Calculated properties

RPBE//r²SCAN+rVV10 predicts that the removal of one surface atom as SiH(g) on initially bare Si(100), with buckled dimers (p(2×2)), after adsorbing 5.1 H per nm² (1.18 nm² cell) (remark: not checked against measurements; an upper bound) has a removal energy at the easiest site found, with any ligands taken from the surface of 5.89 eV.
r²SCAN+rVV10 gives the removal of one surface atom as CuBr2(g) on bare Cu(100) following bromine adsorption, 7.9 × 10¹⁴ cm⁻² Br added (1.01 nm² supercell) (remark: not checked against measurements; an upper bound) a removal energy at the easiest site found, with any ligands taken from the surface of 4.24 eV.
HSE06//r²SCAN+rVV10 gives the removal of one surface atom as HfBr4(g) on bare HfO2(001) (monoclinic, rearranged, 2.8 O replaced per nm², 2 Br added per O removed) (1.05 nm² supercell) (remark: not checked against measurements; a rebuilt layer, which a real surface needn't reach; an upper bound) a removal energy at the easiest site found, with any ligands taken from the surface of 3.21 eV.
RPBE//r²SCAN+rVV10 predicts that the removal of one surface atom as H2O(g) on initially bare wurtzite ZnO(10-10), after adsorbing 3.0 HCl per nm² (1.34 nm² cell) (remark: not checked against measurements; an upper bound) has a removal energy at the easiest site found, with any ligands taken from the surface of 1.68 eV.
RPBE//r²SCAN+rVV10 predicts that the removal of one surface atom as SiCl(g) on Si0.5Ge0.5(100)-(2×1), one H per dimer atom, with 0.8 H per nm² then replaced by Cl (1.23 nm² supercell) (remark: not checked against measurements; an upper bound; one random arrangement of the alloy) has a removal energy at the easiest site found, with any ligands taken from the surface of 4.51 eV.
rev-vdW-DF2//r²SCAN+rVV10 predicts that the removal of one surface atom as AlF3(g) on initially bare Al(111), after adsorbing 7.3 F per nm² (0.83 nm² cell) (remark: not checked against measurements; a rebuilt layer, which a real surface needn't reach; an upper bound) has a removal energy at the easiest site found, with any ligands taken from the surface of 1.97 eV.
HSE06//r²SCAN+rVV10 predicts that the removal of one surface atom as AlCl3(g) on AlN(10-10), bare before modification, with each of 1.1 N per nm² replaced by 3 Cl (0.93 nm² supercell) (remark: not checked against measurements; an upper bound) has a removal energy at the easiest site found, with any ligands taken from the surface of 6.72 eV.
HSE06//r²SCAN+rVV10 gives the removal of one surface atom as H2O(g) on rearranged bare β-Ga2O3(010) after HBr adsorption to a coverage of 7.3 nm⁻² (1.37 nm² supercell) (remark: not checked against measurements; a rebuilt layer, which a real surface needn't reach; an upper bound) a removal energy at the easiest site found, with any ligands taken from the surface of 1.83 eV.